First-principles data

At the PBEsol level, CaCrO4 (Imma) shows a formation energy from the elements of -2.40 eV/atom. Measurements on CaCrO4 (I41/amd) find a formation enthalpy of -1379 kJ/mol (298.15 K).
At the PBEsol level, tetragonal Sc5ZrRh4 (P4/mmm) shows a formation energy from the elements of -0.79 eV/atom.
At the r2SCAN level, monoclinic TiMo2Si3Ge3 (C2) shows a formation energy from the elements of -0.29 eV/atom.
At the PBEsol level, monoclinic VSn2PtS7Te (Cm) shows a formation energy from the elements of -0.43 eV/atom.
At the HSE06+D3(BJ) level, monoclinic Hf3TiS5Se3 (Cm) (remark: doubtful: it includes the strain energy of another functional's geometry) shows a formation energy from the elements of -1.63 eV/atom.
According to PET-OMat-S (machine-learned potential), rhombohedral Zr2Ni3Sn2 (R3m) has a formation energy from the elements of -0.56 eV/atom.
At the r2SCAN+SOC level, orthorhombic ScTa2Ru (Immm) shows a formation energy from the elements of -0.28 eV/atom.
According to r2SCAN, tetragonal Sr2SnSb2 (P4/mbm) has a formation energy from the elements of -0.82 eV/atom.
At the PBEsol level, monoclinic La3Au2As4 (C2/m) shows a formation energy from the elements of -1.01 eV/atom.
At the PET-OMat-S (machine-learned potential) level, tetragonal Rh2Cu3Ni3Pd4 (I4/mmm) shows a formation energy from the elements of 0.01 eV/atom.
According to PBEsol, CrNbCN (R3m) has a formation energy from the elements of -0.56 eV/atom.
At the TPSS level, orthorhombic Mg5Zn2O7 (Immm) (remark: doubtful: it includes the strain energy of another functional's geometry) shows a formation energy from the elements of -2.41 eV/atom.
According to PBEsol, rhombohedral PtBi2Se (R-3m) has a formation energy from the elements of -0.23 eV/atom.
At the PBEsol level, Rb2ZrBr6 (Fm-3m) shows a formation energy from the elements of -1.79 eV/atom.
At the r2SCAN level, monoclinic ScZr2Au6 (C2/m) shows a formation energy from the elements of -0.69 eV/atom.
At the BEEF-vdW level, tetragonal NiAuIn4 (P4/mmm) (remark: doubtful: it includes the strain energy of another functional's geometry) shows a formation energy from the elements of -0.10 eV/atom.